We ran r2SCAN on an In atom (bonded to 5 O; 2.31 Å from the defect) at an O vacancy (charge 0; the missing O was bonded to 4 In; nearest metals In at 1.8 Å, In at 2.2 Å, In at 2.3 Å, In at 2.4 Å and Ga at 3.6 Å) in amorphous In-Ga oxide (In:Ga = 3:1) (remark: such values missed their lab check, which had only other elements; a learned potential made the glass) and found that its C_Q(¹¹⁵In) is 237 MHz and its electric-field-gradient (EFG) asymmetry η is 0.86.